| crystal | symmetry | system | theory | remark | result |
|---|---|---|---|---|---|
| polar orthorhombic hafnium oxide | Pca2₁ | Si(Hf)-Oᵢ, charge 0, C1 symmetry, local vibrational mode: the only one, mainly a stretch of O-O | r2SCAN | the structure may be metastable in r2SCAN | KE(defect O)/KE(mode) 0.53; mode kinetic energy fraction on O at 1.43 Å from the defect's O 0.45 |
| 4H-silicon carbide | - | S(Si), 4H polytype, charge +2, C3v symmetry, local vibrational mode: the 3rd highest of 3, mostly of atoms other than the defect's S, in a phonon gap | r2SCAN | - | fraction of the mode's kinetic energy on a C atom 1.80 Å from the defect's S atom (largest fraction among 4 such atoms) 0.56; kinetic energy fraction of the mode localized on the 2nd largest contributor of the 4 C neighbors at 1.80 Å from the defect S 0.10; KE(defect S)/KE(mode) 0.08; 3rd highest kinetic energy distribution (KED) fraction among the 4 carbon atoms 1.80 Å from the defect's sulfur 0.03; fraction of the mode's kinetic energy on a C atom 1.80 Å from the defect's S atom (4th largest fraction among 4 such atoms) 0.02 |
| wurtzite gallium nitride | P6₃mc | B(Ga)-Nᵢ, charge -1, Cs symmetry, local vibrational mode: the 3rd highest of 10, shared by the defect's N and B | r2SCAN | - | KE(defect B)/KE(mode) 0.29; KE(defect N)/KE(mode) 0.21; mode kinetic energy fraction on N at 1.65 Å from the defect's B 0.19; mode kinetic energy fraction on N at 1.48 Å from the defect's N 0.10; mode kinetic energy fraction on N at 1.69 Å from the defect's B 0.08; mode kinetic energy fraction on N at 1.70 Å from the defect's B 0.07 |
| cubic yttrium oxide | - | N(O)-V(O), charge 0, C1 symmetry, local vibrational mode: the only one, mainly a stretch of Y-N | r2SCAN | may lie within the host's longitudinal optical band | KE(defect N)/KE(mode) 0.66; squared amplitude of the normalized mass-weighted eigenvector on an Y atom 2.20 Å from the defect N 0.02; angle between ⟨111⟩ and the displacement of the defect N atom 4 degrees |
| hexagonal La2O3 | P-3m1 | Si on La's site next to Zr on La's site, charge +2, C1 but nearly Cs symmetry, local vibrational mode: the 4th highest of 4 found about its light atoms | r2SCAN | - | mode kinetic energy fraction on O at 1.67 Å from the defect's Si 0.40; KE(defect Si)/KE(mode) 0.23; mode kinetic energy fraction on O at 1.66 Å from the defect's Si 0.22; mode kinetic energy fraction on O at 1.64 Å from the defect's Si 0.11; angle between the c axis and the displacement of the defect Si atom 36 degrees |